Simulation summary

We ran PBE barriers and bonds in kinetic Monte Carlo on Pd on Pd(100) at +2% strain, at 430 K and 0.3 ML/s and found that its log₁₀ of the nucleation density in islands/cm² is 12.78 and its exposed seed area fraction after 1 ML of deposition is 10.1 %.